{"compound": "gaseous RhF2(OH)", "system": "name: difluoro(hydroxo)rhodium", "method": "r2SCAN-D4//ωB97X-D3(BJ)", "remark": "not checked against measurements", "IP_vert [eV]": 10.44, "EA (vertical) [eV]": 2.16, "EA (adiabatic) [eV]": 2.66, "vertical photodetachment energy of the anion [eV]": 3.15}
{"compound": "amorphous indium gallium oxide with an atomic In:Ga ratio of 1:5", "system": "Ga atom (neighbours O at 1.83, 1.84, 1.88 and 1.91 Å; nearest metal Ga at 2.83 Å; 2.77 Å from the defect) at interstitial H (charge +1; as a hydroxyl; nearest metals Ga at 2.4 Å, Ga at 2.5 Å, In at 2.5 Å, Ga at 2.8 Å and Ga at 2.9 Å)", "method": "DFT-r2SCAN", "remark": "not checked against measurements; a learned potential made the glass; without the cell's charged background, about 0.2 eV higher per unit of positive charge; with the core hole its sign may differ", "initial-state Ga 1s core-level binding energy shift relative to the Ga average in the defect-free film [eV]": 0.07, "initial-state Ga 1s core-level binding energy shift relative to the same atom in the defect-free structure [eV]": 0.47}